| Formula | System | Method | Remark | Core-level Al 2p3/2 binding energy (from the vacuum level of the adsorbate-free surface, calibrated to one measured line) [eV] |
|---|---|---|---|---|
| bare (0001) surface of α-Al2O3 | surface Al atom (bonded to 6 O; 0.7 Å below the adsorbate-free surface's top heavy atom) beside the adsorbed product of the step SiMe3Cl → SiMe3* + Cl*, coverage = 0.73/nm2 | r2SCAN ΔSCF on r2SCAN+rVV10 geometries | its lab check passed, but had no case like this; its calibration, in a metal, may not carry over; the product may have lower forms | 78.72 |